Q: What does HSE06 ΔSCF on r2SCAN geometries give for a Si dopant on a B site adjacent to an Al dopant on a B site (Si_B–Al_B) in h-boron nitride (at the measured lattice, charge -1, atom: Al with 4 N at 1.74 to 2.09 Å, part of the defect) (remark: such values missed their lab check, which had only other elements)?
A: The Al 2p core-level shift with respect to Al_B in the 0 charge state is -0.58 eV.